{"compound": "Li₂Cu₂O₃", "space_group": "P1̄, No. 2", "method": "r2SCAN+U", "average volume per atom [Å³/atom]": 9.8}
{"compound": "InZr3F13", "space_group": "R-3m", "method": "r2SCAN+rVV10", "modulus of elasticity in shear [GPa]": 21.3, "Young's modulus [GPa]": 55.3}